{"formula": "Al4SnInNi8Y2", "sg": "C2/m, #12", "xc": "PET-OMat-S (machine-learned potential)", "volume per atom [Å^3/atom]": 16}
{"formula": "AlIn3N3P", "sg": "P3m1, #156", "case": "(11-20)-oriented surface, 5.3 Å film", "xc": "vdW-DF2", "remark": "doubtful: it includes the strain energy of another functional's geometry", "specific surface energy [J/m²]": 0.7}